First-principles data

According to r2SCAN+rVV10 shifted to the HSE06 gap, orthorhombic Ca3TeS2 [Immm, #71] has a refractive index for 589 nm light polarised parallel to the a-axis of 2.40, a RI at 589 nm (along b) of 2.37 and a refractive index nc at 589 nm of 2.38.
According to r2SCAN shifted to the HSE06 gap, tetragonal MnLiAs [P4/nmm, #129] has a no(589 nm) of 3.62 and a refractive index nc at 589 nm of 3.23.
According to r2SCAN+rVV10 shifted to the HSE06 gap, OsOBr2 [Immm] has a refractive index for 589 nm light polarised parallel to the a-axis of 4.40, a RI at 589 nm (along b) of 2.75 and a refractive index nc at 589 nm of 2.49.
At the r2SCAN+rVV10 shifted to the HSE06 gap level, Mg(NH3)2Cl2 [C2/m] shows a refractive index at 589 nm in a direction 18° from the a axis of 1.61, a RI at 589 nm (along b) of 1.65 and a RI at 589 nm (19° from the c axis) of 1.65.
According to r2SCAN+rVV10 shifted to the HSE06 gap, CsKCd2Sb2 [P-3m1] has a no(589 nm) of 3.81 and a refractive index nc at 589 nm of 2.86.
According to r2SCAN+U shifted to the HSE06 gap, Ba2SmUO6 [I4/m] has a no(589 nm) of 2.01 and a refractive index nc at 589 nm of 2.04.
According to r2SCAN+rVV10 shifted to the HSE06 gap, tetragonal SnCdTl2Se4 [I-42m, #121] has a no(589 nm) of 3.55 and a refractive index nc at 589 nm of 3.46.
At the r2SCAN+rVV10 shifted to the HSE06 gap level, trigonal CoSeCl [P3m1, #156] shows a no(589 nm) of 3.18 and a refractive index nc at 589 nm of 2.60.